| formula | space group | system | functional | remark | surface energy [J/m²] |
|---|---|---|---|---|---|
| tetragonal Be3SiP2Se2 | P-4m2, #115 | (100) surface plane | r²SCAN | may be polar | 1.0 |
| tetragonal Ag3SbTe4 | I-42m, #121 | (110) surface plane | r²SCAN | perhaps lowered by a distortion | 0.2 |
| tetragonal WTc | P42/mmc, #131 | (102) surface plane | r²SCAN | - | 3.4 |
| monoclinic TiSnF6 | C2, #5 | (021) surface plane | GGA-PBEsol | - | 0.2 |
| orthorhombic Ti2PoO6 | Pnma, #62 | (201) surface plane | r²SCAN | - | 0.8 |
| triclinic Y4Al4O11 | P1, #1 | (11-2) surface plane | r²SCAN | - | 1.5 |
| orthorhombic Mg2TiB6 | Pbam, #55 | (011) surface plane | r²SCAN | - | 2.3 |
| tetragonal ordered Ge0.5Si0.5Se2 | I-4, #82 | (110) surface plane | r²SCAN+rVV10 | - | 0.5 |